DFT-LDA predicts that GaIr₂Sb (P-6m2) (+4.5% shear strain between [11-20] and [1-100]) has a density of states within about 0.2 eV of the Fermi level of 0.406 states/eV per atom and a mean Fermi velocity of 7.166 10⁵ m/s.
PBE+D3 gives InTe (P6₃/mmc) (-3.6% biaxial strain in the (0001) plane, other dimensions held) an energy relative to the unstrained cell of 21.69 meV/atom and a mean in-plane stress, positive in tension of -2.813 GPa.